Compound, Symmetry, Theory, Remark, Formation energy [eV/atom]
ZrSnS3, "Pnma, orthorhombic", r²SCAN, -, -1.30
BiCu6SbSe8, "Amm2, orthorhombic", HSE, doubtful: it includes the strain energy of another functional's geometry, -0.17
CsClF6, R-3, GGA-PBEsol, -, -1.31
Ga4YLaCa2SiGe3, "Cm, monoclinic", HSE, -, -0.62
Pd4Hf3Si4, "Immm, orthorhombic", HSE, -, -0.97
NiCdRbCsF6, "F-43m, cubic", r²SCAN, not the ground state, -2.66
ordered BaS0.8Te0.2, "Immm, orthorhombic", r²SCAN, -, -2.33
Pt4Rh4W, "I4/mmm, tetragonal", r²SCAN, -, -0.20
V3W3Cr2, Immm, GGA-PBEsol, -, -0.06
AlNi3Ru2Si4, "Cmmm, orthorhombic", MACE-MPA-0 (machine-learned potential), -, -0.50
IrTa4, "I4/m, tetragonal", vdW-DF2, doubtful: it includes the strain energy of another functional's geometry, -0.26
Al3PAsSb, "C222, orthorhombic", PET-MAD-S 1.6 (machine-learned potential), -, -0.49
PbGeSi7C, "Pm, monoclinic", HSE, doubtful: it includes the strain energy of another functional's geometry, 0.31
ordered Al0.25Ga0.75P0.5Sb0.5, "Pm, monoclinic", PET-OMAD-S (machine-learned potential), -, -0.24
Ti8Ta, I4/mmm, vdW-DF-C09, doubtful: it includes the strain energy of another functional's geometry, 0.09
CaZn2AlSi, I-4m2, GGA-PBEsol, -, -0.29